Au3 Cd1 in Pm-3m, no. 221 | r2SCAN, harmonic | square root of the one-axis MSD of gold atoms at 298 K calculated with the r²SCAN functional 0.110 angstrom
Al1 Au1 Te2 in I-42d, no. 122, element: Au | r2SCAN+rVV10, harmonic | square root of the one-axis MSD of gold atoms at 298 K calculated with the r²SCAN functional 0.207 angstrom